## reaction MoCp2Cl2(g) + 2/3 BH3(g) → Mo(s) + 2 CpH(g) + 2/3 BCl3(g)
CCSD(T) with measured sublimation enthalpies results
enthalpy change of the reaction at 298 K: -0.72 eV

## reaction Ni(Me-amd)2(g) + 4 Zn(C2H5)2(g) → Ni(s) + 4 Zn(g) + 10 C2H4(g) + 4 HCN(g) + 7 H2(g), Me-amd: N,N'-dimethylacetamidinate
ωB97M-V with measured sublimation enthalpies results
remark: this method missed its lab check
enthalpy change of the reaction at 298 K: 13.42 eV

## the reaction Sc(acac)3(g) + 11/2 Si2Cl6(g) + 1/2 H2(g) → ScSi(s) + 10 SiCl2(g) + 9/2 C2H2(g) + 6 CO(g) + 13 HCl(g), acac: acetylacetonate
ωB97M(2) with measured sublimation enthalpies and rev-vdW-DF2's formation energy of the solid results
remark: the same calculation in ωB97M-V missed its lab check
enthalpy change of the reaction at 298 K: 45.45 eV

## deposition of MoSi2(s) from MoCl4(g) and 10 SiH2Cl2(g), releasing 8 SiHCl3(g) and 6 H2(g)
ωB97M-V with measured sublimation enthalpies and rev-vdW-DF2's formation energy of the solid results
remark: this method missed its lab check
enthalpy change of the reaction at 298 K: -5.84 eV

## reaction Ir(acac)3(g) + 9/2 O2(g) → Ir(s) + 15 CO(g) + 21/2 H2(g), acac: acetylacetonate
ωB97M(2) with measured sublimation enthalpies results
remark: the same calculation in ωB97M-V missed its lab check
enthalpy change of the reaction at 298 K: -4.98 eV

## reaction TiCl4(g) + 11/2 SiH4(g) → TiSi2(s) + 1/2 SiCl2(g) + 3 SiH3Cl(g) + 13/2 H2(g)
ωB97M-V with measured sublimation enthalpies and rev-vdW-DF2's formation energy of the solid results
remark: this method missed its lab check
enthalpy change of the reaction at 298 K: -0.70 eV

## reaction Cu(P(CH3)3)Cp(g) + 17/2 H2O2(g) → Cu(s) + P(CH3)3(g) + CO2(g) + 4 CO(g) + 11 H2O(g)
ωB97M(2) with measured sublimation enthalpies results
remark: the same calculation in ωB97M-V missed its lab check
enthalpy change of the reaction at 298 K: -25.42 eV

## reaction 2 Ni(EtCp)2(g) + 54 Al(CH3)2Cl(g) → Ni2Al3(s) + 24 AlH(CH3)2(g) + 27 Al(CH3)Cl2(g) + 18 C2H2(g) + 25 CH3(g)
ωB97M(2) with measured sublimation enthalpies and rev-vdW-DF2's formation energy of the solid results
remark: the same calculation in ωB97M-V missed its lab check
enthalpy change of the reaction at 298 K: 98.73 eV